Calculations on Al6RuIrTa4 (P-3m1) with MACE-MPA-0 (machine-learned potential) yield a ΔH_f of -0.50 eV atom⁻¹. Calculations on CoPt2Ni4 (R3m) with SevenNet-l3i5 (machine-learned potential) yield a ΔH_f of 0.05 eV atom⁻¹. Calculations on ordered In0.8Ga0.2As (I4/m) with SCAN+rVV10 (remark: doubtful: it includes the strain energy of another functional's geometry) yield a ΔH_f of -0.05 eV atom⁻¹. Calculations on AlFe2W (P4/mmm) with BLYP (remark: doubtful: it includes the strain energy of another functional's geometry) yield a ΔH_f of -0.07 eV atom⁻¹. Calculations on SbH4I (P4/nmm) with r2SCAN+D3(BJ) yield a ΔH_f of 0.10 eV atom⁻¹. With PET-OMat-S (machine-learned potential), we obtain for UCu2P2 (P-3m1) a ΔH_f of -0.56 eV atom⁻¹. With MACE-MPA-0 (machine-learned potential), we obtain for Hf3V3Ag4 (Amm2) a ΔH_f of 0.04 eV atom⁻¹. Calculations on Zn2CaRb2SeS3 (Cm) with PBEsol yield a ΔH_f of -1.26 eV atom⁻¹. Calculations on HgCd2S2Se (Cmc2_1) with LDA yield a ΔH_f of -0.58 eV atom⁻¹. Calculations on In2Pt8Ni3Fe3 (Fmm2) with PBEsol yield a ΔH_f of -0.24 eV atom⁻¹. With HSE06, we obtain for CrLaAs2 (R-3m) (remark: doubtful: it includes the strain energy of another functional's geometry) a ΔH_f of -1.05 eV atom⁻¹. With r2SCAN, we obtain for TlScGeBr6 (P312) a ΔH_f of -1.41 eV atom⁻¹. Calculations on Zn2CdSTe2 (P3m1) with r2SCAN+SOC (remark: doubtful: it includes the strain energy of another functional's geometry) yield a ΔH_f of -0.65 eV atom⁻¹. Calculations on AlMgSrSi3 (P3m1) with HSE06 (remark: doubtful: it includes the strain energy of another functional's geometry) yield a ΔH_f of -0.11 eV atom⁻¹. Calculations on GaCoFe4 (P4/mmm) with r2SCAN yield a ΔH_f of -0.08 eV atom⁻¹. Calculations on beryllium diphosphide (C2/c) with HSE06 (remark: doubtful: it includes the strain energy of another functional's geometry) yield a ΔH_f of -0.41 eV atom⁻¹. Calculations on RuTaLiSi (F-43m) with r2SCAN+SOC yield a ΔH_f of -0.54 eV atom⁻¹. Calculations on Nb2Ti2ZrN5 (I4mm) with HSE06 (remark: doubtful: it includes the strain energy of another functional's geometry) yield a ΔH_f of -1.50 eV atom⁻¹. Calculations on a 2D form of PtSnS2Se2 (Cm) (1 ML) with rVV10 yield a ΔH_f of -0.30 eV atom⁻¹. With PBEsol, we obtain for Lu3YS4Te2 (C2) (remark: doubtful: it relaxed to a cell whose proportions differ from the given one's by over 8%) a ΔH_f of -1.81 eV atom⁻¹. Calculations on GaZnNi2Sc4 (R-3m) with HSE06 (remark: doubtful: it includes the strain energy of another functional's geometry) yield a ΔH_f of -0.49 eV atom⁻¹. With OFR2, we obtain for Co5Al2Ga4 (Imm2) (remark: doubtful: it includes the strain energy of another functional's geometry) a ΔH_f of -0.38 eV atom⁻¹. Calculations on InPtSr (P2_13) with r2SCAN yield a ΔH_f of -0.80 eV atom⁻¹. With SOGGA, we obtain for RhRuCaC2 (I-4m2) (remark: doubtful: it includes the strain energy of another functional's geometry) a ΔH_f of 0.11 eV atom⁻¹.